Computed values

SrV4O8 (C2/m) by DFT (HSE06) -> HSE06 generalized Kohn–Sham gap underlying the G₀W₀ calculation 1.77 eV